Calculated properties

HISS predicts that a neutral vacant Ir site (Va<sub>Ir</sub>) (site 2 of 3) in La<sub>2</sub>VIr<sub>4</sub>Si<sub>3</sub> (P-4m2) (calculated in a cell of 30 atoms) has a density of states within about 0.4 eV of the Fermi level of 0.385 states/eV per atom, a spin polarisation near the Fermi level of -6.04 %, a net spin moment of the cell of 5.342 μB and a largest spin moment on one atom of 1.782 μB.

HSE06 hybrid DFT gives a neutral Bi vacancy (site 2 of 3) in PbBi3Fe3TiO12 (P1) (40-atom cell, from the pure elements) (remark: not the ground state; doubtful: two programs disagree under PBEsol) a defect formation energy of 6.59 eV.

mBJ gives c-boron nitride a computed widest gap near the Fermi level of 5.799 eV and a computed gap between filled and empty levels of 5.799 eV. In experiments on it, the band gap is 6.4 eV (zincblende, 300 K).

HSE06 hybrid DFT predicts that Zn substituting for V in MgV2O6 (C2/m) (1 in 6) (remark: doubtful) has a computed widest gap near the Fermi level of 2.183 eV.